Formula & Symmetry & Case & experiment & Method & Result \\
\hline
chalcopyrite-type zinc germanium phosphide & - & biaxially strained by +3.6% in the (001) plane & unstrained ZnGeP2 (chalcopyrite, I-42d): smallest direct gap 2.37 eV (300 K, A transition, pseudodirect material) & GLLB-SC & calculated direct gap E$_{g}$,dir 1.740 eV \\
orthorhombic KCuS & Cmcm & - & - & LDA & lowest optical phonon frequency at Γ (imaginary shown as negative) 57.55 cm-1 \\
tetragonal ZrTi$_{2}$Ru$_{3}$ & P4/mmm & - & - & PET-MAD-S 1.6 (machine-learned potential) & volume 15.6 Å3/atom \\
tetragonal LaY$_{2}$TiO & P4/mmm & - & - & SevenNet-0 (machine-learned potential) & elastic stiffness c44 20.82 GPa; ν$_{VRH}$ 0.346; v$_{L}$ (polycrystal) 4.325 km s⁻¹; polycrystalline transverse sound velocity 2.099 km s⁻¹; Θ$_{D}$ (elastic) 241.3 K \\